Calculated properties

DFT-r2SCAN gives La₅CoAg (C2/c, monoclinic) a plasma frequency of 1.84 eV, a rms Fermi velocity of 2.09 ×10⁵ m/s, a resistivity times mean free path of 32.8 ×10⁻¹⁶ Ω m², a lowest plasma frequency of 1.54 eV, a highest plasma frequency of 2.10 eV and a resistivity times mean free path along best axis of 25.9 ×10⁻¹⁶ Ω m².
r²SCAN+rVV10 predicts that La7AgBr12 (R-3) has a nearest neighbours (La–Br) of 3.03 Å and a nearest neighbours (Ag–La) of 3.04 Å.
DFT-r2SCAN predicts that Mn2Pd6Cu (Fmmm) has a quadrupole coupling size (Cu) of 8.51 MHz and a highest NQR line (Cu) of 4.35 MHz.
DFT-r2SCAN gives Sr₁₀RhRu₄O₂₀ (I4/m, tetragonal) a states at the Fermi level of 0.067 per eV per atom.
DFT-r2SCAN gives the 197Au Mössbauer spectrum of YAu2Bi (Fm-3m) a quadrupole splitting (Au) of 0.00 mm/s.
DFT-r2SCAN predicts that MnPt₅Ga (P4/mmm, tetragonal) has a computed band gap of 0.00 eV.
DFT-r2SCAN gives V₃Rh₂ (I4/mmm, tetragonal) a mean Bader charge (V) of 0.52 e and a mean Bader charge (Rh) of -0.78 e.
DFT-r2SCAN gives Ta₄NiB (P4/mcc, tetragonal) a unscreened plasma energy of free electrons of 2.73 eV, a least unscreened plasma energy over polarisations of 2.42 eV, a lowest plasmon of 20.87 eV, a plasmonic quality −ε1/ε2 at 633 nm of 0.05, a sunlight absorbed by an opaque piece of 39 % and a daylight through a 10 nm film of 21 %.
DFT-r2SCAN predicts that Ni₄PdPt₄ (I4/mmm, tetragonal) has a mean Bader basin volume (Ni) of 10.3 Å³, a mean Bader basin volume (Pd) of 14.5 Å³ and a mean Bader basin volume (Pt) of 16.2 Å³.
r²SCAN+rVV10 gives CuC2N3 (Cmcm) a distance to the next valence band of 0.01 eV.
DFT-HSE06 gives SiTeI (C2/m, monoclinic) a computed least direct gap of 1.80 eV, a computed band gap with spin-orbit coupling of 1.74 eV and a computed least direct gap with spin-orbit coupling of 1.74 eV.
r²SCAN+U+rVV10 shifted to the HSE06 gap predicts that KTlFeCl₅ (C2/c, monoclinic) has a computed onset above band gap of 0.02 eV, an onset of direct absorption at 10 per μm of 2.94 eV, a direct absorption at 589 nm of 0.00 per μm and an efficiency of an ideal solar cell 0.5 μm thick by direct absorption of 7.7 %.
DFT-r2SCAN gives RhPd₆Pt (P4/mmm, tetragonal) a Curie temperature of 443 K, a mean field temperature of 625 K, a Curie Weiss temperature of 508 K and a magnon bandwidth of 967 meV.
r²SCAN+rVV10 gives La₃AuS₆ (P1̄, triclinic) a mean Bader basin volume (La) of 21.1 Å³, a mean Bader basin volume (Au) of 22.6 Å³ and a mean Bader basin volume (S) of 28.3 Å³.
DFT-r2SCAN gives Y₃Zn₃Si (Imm2, orthorhombic) a Curie temperature of 122 K, a mean field temperature of 175 K, a Curie Weiss temperature of 173 K and a magnon bandwidth of 319 meV.
r²SCAN+rVV10 gives Na₃Bi₂NpSe₆ (C2/m, monoclinic) a sizes of spin moments (with spin-orbit coupling, Np) of 3.58 μB.